Computed values

* α-cristobalite SiO2(101) with 2.4 OSiMe3 and 2.4 OH per nm², band of the antisymmetric Si-O stretch of O bonded to two Si (one mode per cell) at the reacting site after the step O-H* + SiMe3(NMe2) → O-SiMe3* + HNMe2, 1.6 nm² cell: DFT-PBEsol (remark: not checked against measurements; one of several forms of this termination; the product may have lower forms; rough, from few k-points) per-cell infrared absorption intensity summed over x and y in the surface plane 9.6 km/mol